Computed values

A surface Al atom (bonded to 3 N, and to Cl of the adsorbate; 1.8 Å below the adsorbate-free surface's top heavy atom; one of 2 alike) beside intact adsorbed SiH2Cl2 on F/AlN(0001) at θ = 0.75 F per surface Al (at a coverage of 1.00/nm²) was studied in r²SCAN ΔSCF on r²SCAN+rVV10 geometries (remark: its lab check passed, but had no case like this; the slab has an unscreened polarization field; the slab's own field lowers the top's lines by roughly 0.55 eV against the substrate's; at best metastable, as a reacted form is lower; a bond of the surface opens), where its core-level Al 2p3/2 binding-energy shift (relative to the substrate's own line) equals 0.39 eV and its initial-state part of the Al 2p3/2 shift (relative to the substrate's own line) equals 0.29 eV.
The band of the bend of OH bonded to Si (2 modes per cell) at the reacting site after the step Hf-O-H* + GaMe3 → Hf-O-GaMe2* + CH4 (earlier: HfCl4 binds at O-H and loses Cl as HCl, then H2O replaces the grafted group's Cl with OH, releasing HCl (three times)) on α-cristobalite SiO2(101) with 4.9 single silanols per nm² (1.6 nm² cell) was studied in rev-vdW-DF2 (remark: such values missed their lab check in r2SCAN+rVV10; the product may have lower forms), where its harmonic wavenumber (intensity-weighted mean) equals 1032 cm-1.
The reaction O-H* + O-TiCl3* → (O)2TiCl2* + HCl (later ligand exchange; following O-H* + TiCl4 → O-TiCl3* + HCl; the grafted Ti is bonded to one O and one OH of the surface) on OH-functionalized amorphous InGaZnO4 (6.9 groups/nm²) (in-plane supercell area of 1.16 nm²) was studied in transition-state theory on HSE06-D3(BJ)//r²SCAN+rVV10 (remark: r2SCAN+rVV10 missed its lab check on barriers; one patch of a glass that a learned potential made; the products lie above the transition state), where its log10 of the rate constant of crossing the barrier in s⁻¹ (100 °C) equals 5.9, its log10 of the rate constant of crossing the barrier in s⁻¹ (200 °C) equals 7.4, its log10 of the rate constant of crossing the barrier in s⁻¹ (300 °C) equals 8.3 and its log10 of the rate constant of crossing the barrier in s⁻¹ (400 °C) equals 9.0.
SiH2Cl adsorbed on (111)-oriented, Ni/Si-terminated NiSi after predeposition of 7.8 Ni atoms per nm² (in-plane cell area 1.16 nm²) was studied in RPBE//rev-vdW-DF2 (remark: the same calculation in rev-vdW-DF2 missed its lab check on clean surfaces; an adsorbed state may be short-lived), where its formation energy (against SiH4(g), HCl(g) and H2(g)) equals -1.67 eV and its change in adsorption energy from the clean surface (positive if weaker) equals -0.49 eV.
The silicon-tin pair (Si_Hf–Sn_Hf) in m-HfO2 (charge +1, spin 1/2, about C1 symmetry, nucleus: Hf with 7 O at 2.02 to 2.31 Å, 2.14 Å from the atom with the most spin) was studied in HSE, where its net spin on the atom (in its Voronoi cell) equals -0.005 electrons and its net d spin on the atom (in its PAW sphere) equals -0.005 electrons.
Within DD-r²SCAN, germanium incorporated on the silicon sublattice (Ge_Si) in sinoite (Si2N2O) (total magnetic moment 0 μB for q = 0 and 1 μB for q = -1) (remark: one charge is never the lowest (negative U); from an extrapolated curve; such values missed their lab check) is found to have a relaxation energy (charge -1, from the geometry of charge 0) of 2.28 eV and a Huang Rhys factor (charge -1, from the geometry of charge 0) of 54.
The reaction F(g) → F(surface) on F/Si(111), coverage 10.4 F nm⁻², adsorbed on the clean 2×2 adatom/rest-atom reconstruction (surface area of 1.53 nm² per cell) was studied in RPBE//r²SCAN+rVV10 (remark: r2SCAN+rVV10 missed its lab check on metals; a rebuilt layer, which a real surface needn't reach), where its mean reaction energy (from zero up to this coverage) equals -5.19 eV.
Within HSE06 on r²SCAN geometries, a Ga atom (bonded to 4 O; 3.66 Å from the defect) at an O vacancy (charge +2; the missing O was bonded to 2 Ga; nearest metals Ga at 2.5 Å, Ga at 2.9 Å, Ga at 3.2 Å, Ga at 3.4 Å and Ga at 3.6 Å) in Ga2O3 (amorphous) (remark: such values missed their lab check; a learned potential made the glass; includes a lasting rearrangement of the glass) is found to have a quadrupole coupling C_Q of ⁷¹Ga of 15.3 MHz.
Within r²SCAN ΔSCF on r²SCAN+rVV10 geometries, a surface Cl atom (bonded to Al of the adsorbate; 0.5 Å below the adsorbate-free surface's top heavy atom) beside reacted AlMe3 (split into C2H6AlCl (with Cl from the slab, on Cl) and CH3 (on Si)) on Cl-terminated Si0.5Ge0.5(100)-(2×1) (one Cl per dimer atom) (at a coverage of 0.82/nm²) (remark: its lab check passed, but had no case like this; one random arrangement of the alloy; other products may be lower) is found to have a core-level Cl 2p3/2 binding energy (from the vacuum level of the adsorbate-free surface, calibrated to one measured line) of 203.94 eV.
The band of the antisymmetric N-H stretch of NH2 bonded to Hf (the higher in wavenumber of 2 such; one mode per cell) at the reacting site after the step N-H* + N-Hf(NH2)3* → (N)2Hf(NH2)2* + NH3 (earlier: HfCl4 binds at N-H and loses Cl as HCl, then NH3 replaces the grafted group's Cl with NH2, releasing HCl (three times)) on β-Si3N4(0001) with 6.0 NH2/nm² and 6.0 NH/nm² (in-plane cell area of 1.5 nm²) was studied in GGA-PBEsol (remark: not checked against measurements; the product may have lower forms; rough, from few k-points), where its infrared intensity (per cell, summed over both in-plane directions) equals 0.1 km/mol.
Within r²SCAN on HSE06 geometries, the zirconium-vacancy pair (Zr_La–Vac_O) in hexagonal La2O3 (charge 0, spin 1/2, on the O site with 4 La at a mean 2.39 Å, about Cs symmetry, nucleus: La with 6 O at 2.37 to 2.78 Å, 3.51 Å from the atom with the most spin, mean of 2 alike) (remark: hardly checked against measurements for such a metal; this charge is never the stable one; the orbital term is left out, and may be large; the isotropic part lacks core polarization) is found to have an isotropic ¹³⁹La hyperfine coupling a of 47.1 MHz and an axial ¹³⁹La hyperfine coupling b (A∥ = a + 2b) of -5.65 MHz.
Within HISS, Mg on Ga's site with added H near the interface of SiO2 on the polar faces of GaN (Ga-face GaN(0001)/SiO2, interface no. 1, 3.5 Å on the GaN side) (remark: one site in one model; shallow levels aren't counted) is found to have a stable charge across the gap of GaN of 0.00 e.
the reaction MoCp(CO)2(NO)(g) + 8/3 O3(g) → Mo(s) + 4 CO2(g) + 3 CO(g) + 5/2 H2(g) + 1/2 N2(g) was studied in r²SCAN+rVV10//rev-vdW-DF2 (remark: this method missed its lab check, putting depositions too far uphill), where its electronic reaction energy equals -18.62 eV, its reaction free energy with each gas at 1 bar (200 °C) equals -23.19 eV, its reaction free energy with each gas at 1 bar (300 °C) equals -24.03 eV and its reaction free energy with each gas at 1 bar (400 °C) equals -24.88 eV.
the cleavage of the Si–H bond in Si(SiH3)2F-H (Si cluster model) by aqueous NH2O⁻ (3 added explicit waters, c(etchant) = 1 mol/L, along the associative path) was studied in DLPNO-CCSD(T)/CBS//B3LYP-D4 plus ωB97M-V/SMD solvation (remark: this method missed its lab check; the change with temperature is unreliable), where its log10 of the Eyring rate per bond in s⁻¹ (80 °C, 1 mol/L of etchant) equals 0.1.
CH3CH2O adsorbed on Rh(111) precovered with 1.3 hfac per nm² (1.57 nm² cell, hfac: hexafluoroacetylacetonate) was studied in rev-vdW-DF2, where its shortest bond from adsorbate O to surface Rh equals 2.11 Å, its C-H bond length within the adsorbate equals 1.10 Å, its C-C bond length within the adsorbate equals 1.51 Å and its C-O bond length within the adsorbate equals 1.45 Å.
the reaction CH3CH2OH* → CH3CH2O* + H* on Ru(0001) precovered with 1.9 (MeCp) per nm² (1.59 nm² cell) was studied in r²SCAN+rVV10//rev-vdW-DF2 (remark: the same calculation in rev-vdW-DF2 missed its lab check on clean surfaces' barriers; the clean surface's cell may differ in width), where its energy of the transition state less that on the clean surface, both relative to the gas equals -0.09 eV.